First-principles data

monoclinic ZrO2 (P21/c), La on Zr's site next to N on O's site, charge +3, spin 1/2, on the O site with 3 Zr at a mean 2.09 Å, about C1 symmetry, nucleus: Zr with 7 O at 2.04 to 2.31 Å, 3.08 Å from the atom with the most spin
functional: r²SCAN on HSE06 geometries
remark: the isotropic part is numerically unsure by about 3 MHz; the isotropic part lacks core polarization; in a test radical the isotropic part was over 25% off the all-electron value
a_iso(⁹¹Zr): -15.6 MHz